RS-DDH predicts that ordered Sc0.5Ga0.5N (Pmc2_1) (lattice fixed to that of ScAlN2) has a calculated minimum direct energy gap of 2.640 eV. DFT-PBEsol gives ZnCd2MgSSe3 (Pm) a conduction-band effective mass of 0.11 m_e. DFT-r2SCAN predicts that SnPbSSe (R3m) (remark: doubtful: the gap is so narrow that the bands may be inverted) has a hole effective mass (harmonic mean over directions) of 0.130 m_e. DFT-PBEsol gives Mo3ZrCN3 (P3m1) a DOS within ~0.2 eV of E_F of 0.376 states/eV per atom, a G_H of 222.6 GPa, an E_Hill of 546.6 GPa, a C11 of 584.2 GPa, a C12 of 174.2 GPa and a C13 of 192.2 GPa.